Crystal & Space group & Method & Remark & Excess enthalpy over a mechanical mixture of Cm In₆As₅P and Cm Al₆As₅P [meV/atom] \\
\hline
In₂Al₄As₅P & No. 8 & PBEsol+D3 & doubtful: it includes the strain energy of another functional's geometry & 0.258 \\